At the DFT-r2SCAN level, the (110) surface of Sr2AuBi (Fm-3m) (13.9 Å film) shows a surface energy per unit area of 0.54 J/m².
At the DFT-PBEsol level, the (100) facet of tetragonal HgCd$_{2}$S$_{2}$Te (I$\bar{4}$m2) (t$_{film}$ = 8.6 Å) shows a surface energy per unit area of 0.27 J/m².